DFT results

When Na2Mn3O7 [P-1] is calculated with r²SCAN+U (remark: without scattering by spins), the average lattice thermal conductivity of the isotopically pure crystal at room temperature (BTE, r2SCAN+U) is 7.89 W m-1 K-1.

We ran r²SCAN+U on CuCr2O4 [I41/amd] (remark: without scattering by spins) and found that its average lattice thermal conductivity of the isotopically pure crystal at room temperature (BTE, r2SCAN+U) is 7.12 W m-1 K-1.